Simulation summary

baddeleyite-type hafnium(IV) oxide, hafnium–oxygen divacancy (V_Hf–V_O), charge -3, spin 1/2, on the O site with 3 Hf at a mean 2.08 Å, about C1 symmetry, nucleus: Hf with 6 O at 2.03 to 2.23 Å, with the most spin
functional: PBEsol on HSE06 geometries
net spin on the atom (in its Voronoi cell): 0.355 electrons